{"formula": "amorphous InGaZnO4", "case": "O atom (bonded to 2 In and 2 Ga at 1.89 to 2.31 Å), defect-free, quenched sample 2", "xc": "r²SCAN", "remark": "such values missed their lab check; a learned potential made the glass", "¹⁷O NMR quadrupolar coupling parameter C_Q [MHz]": -2.36, "asymmetry parameter η of the electric field gradient tensor": 0.52}